Computed values

Calculations on the (110) Bi2AlGa surface (space group I-42d) (9.0-Å-thick slab) with r2SCAN yield an electron affinity χ of 3.75 eV.

Calculations on the (110) TiNaCs2Br6 surface (space group Fm-3m) (15.4-Å-thick slab) with r2SCAN yield an electron affinity χ of 4.47 eV.

Calculations on a neutral S vacancy in a sheet of WSTe (36-atom cell) with HSE06 yield an electron affinity χ of 3.88 eV.

With rMS-RPBEl, we obtain for the (0001) InCa3N3 surface (space group P6_3/m) (10.0-Å-thick slab) an electron affinity χ of 2.74 eV.

With HSE06, we obtain for the (11-20) SnRaF6 surface (space group R-3) (7.6-Å-thick slab) an electron affinity χ of 3.27 eV.

Calculations on a neutral iodine vacancy defect in a sheet of copper(I) iodide (36-atom supercell) with HISS yield an electron affinity χ of 5.17 eV.

With r2SCAN+D3(BJ), we obtain for a sheet of MgV2Cl6 (space group C2/m) (1 layer) (remark: not the ground state) an electron affinity χ of 2.88 eV.

With LDA, we obtain for a sheet of Bi2STeI2 (space group Pm) (1 layer) (remark: doubtful) an electron affinity χ of 5.00 eV.

With r2SCAN+rVV10, we obtain for the (110) Zr2Lu2O7 surface (space group C2/m) (16.3-Å-thick slab) an electron affinity χ of 2.95 eV.

Calculations on a (100) film of ZnSrAsF (film thickness ~8 Å) with r2SCAN yield an electron affinity χ of 2.30 eV.

Calculations on a sheet of CaSb2F12 with HSE06 yield an electron affinity χ of 4.96 eV.

With rev-vdW-DF2, we obtain for a neutral tellurium vacancy defect in a sheet of SnTeS4 (36-atom supercell) an electron affinity χ of 6.28 eV.

With TASK, we obtain for a sheet of RhInBr6 (space group C2) (2-layer) an electron affinity χ of 4.65 eV.

With r2SCAN, we obtain for the (100) surface of Mg3ZnO4 (space group Imm2) (7.0 Å film) an electron affinity χ of 2.43 eV.

With HSEsol, we obtain for the (10-11) ZrGe2O6 surface (space group P-31m) (12.4-Å-thick slab) an electron affinity χ of 3.35 eV.

With PBEsol, we obtain for the (010) surface of Cd3ZnSe3Te (space group Cm) (8.6 Å film) an electron affinity χ of 4.07 eV.

Calculations on a sheet of Sb2SeTe2 (space group P-1) (1L) with LDA yield an electron affinity χ of 4.70 eV.

With rVV10, we obtain for the (010) SnGe4Te5 surface (space group Cm) (6.3-Å-thick slab) an electron affinity χ of 4.39 eV.

Calculations on the (001) scheelite-type barium tungstate surface (12.5-Å-thick slab) with LDA yield an electron affinity χ of 2.77 eV.

With PBEsol, we obtain for a neutral selenium vacancy defect (next to 1 Pt and 2 Te) in a sheet of PtTeSe4 (36-atom supercell) an electron affinity χ of 4.59 eV.

With r2SCAN, we obtain for the (110) HgRb2O2 surface (space group I4/mmm) (5.8-Å-thick slab) an electron affinity χ of 1.20 eV.

Calculations on a sheet of TeSe2 with HISS yield an electron affinity χ of 3.55 eV.

Calculations on the (11-20) SnPbPo2 surface (space group R-3m) (9.2-Å-thick slab) with MS0 yield an electron affinity χ of 4.06 eV.

With r2SCAN, we obtain for the (010) Sn2Pb3S2Te3 surface (space group Cm) (6.5-Å-thick slab) an electron affinity χ of 3.94 eV.